Calculated properties

Q: What does DFT-HSE06 give for the vacancy–Sb complex (V(Si)–Sb(Si)) in 3C-silicon carbide (space group F-43m) (ground-state configuration along the migration path) (remark: not checked against measurements)?
A: The relaxation volume in charge state 0 is -1.5 Å^3.

Q: What does DFT-HSE06 give for the vacancy–Au complex (V(Si)–Au(Si)) in silicon (minimum-energy configuration at every charge state)?
A: The relaxation volume at charge -1, Fermi level at the top of the valence band is -32.9 Å^3, the defect relaxation volume in charge state -1 at E_F = E_CBM is -30.1 Å^3, the gradient of formation energy against tensile biaxial strain, (001) plane, charge -1, p-type limit (E_F at VBM) is 253 meV/%, the strain sensitivity of the defect formation energy under [110] uniaxial tensile stress, signed minimum over orientations (q = -1, Fermi level at VBM) is 54 meV/% and the formation energy change per unit tensile strain under [110] uniaxial stress, highest value over orientations, q = -1, E_F at the valence band maximum is 182 meV/%.